Computed values

Compound  Symmetry  Functional  Formation energy [eV/atom]
Mg$_{2}$Rh$_{3}$Ga  P$\bar{3}$m1, trigonal  DFT-r2SCAN  -0.65
tetragonal K2 Mg1 Si1 Te4  I-42m  r2SCAN+rVV10  -0.88
SrAg$_{3}$Se$_{3}$  R$\bar{3}$, rhombohedral  r2SCAN+rVV10  -0.67
monoclinic rubidium scandium uranium sulfide Rb3Sc2US6  C2/m  r2SCAN+rVV10  -1.92
Mn$_{4}$FeAl$_{5}$  P4/mmm, tetragonal  DFT-r2SCAN  -0.30
CdTh(PO$_{4}$)$_{2}$  P$\bar{1}$, triclinic  DFT-r2SCAN  -2.79
Cs2SnGeBr6  Fm-3m  r2SCAN+rVV10  -1.29
RbAgZrCl6  P-31c  r2SCAN+rVV10  -1.88
Ba$_{5}$SrLa$_{2}$Fe$_{4}$O$_{15}$  Cc, monoclinic  r2SCAN+U  -2.75
Cs$_{2}$PdCdH$_{6}$  Fm$\bar{3}$m, cubic  DFT-r2SCAN  -0.19
MgNiCo$_{5}$O$_{12}$  P1, triclinic  r2SCAN+U+rVV10  -1.12
LaCoNi$_{2}$Ga$_{4}$  R$\bar{3}$m, rhombohedral  DFT-r2SCAN  -0.45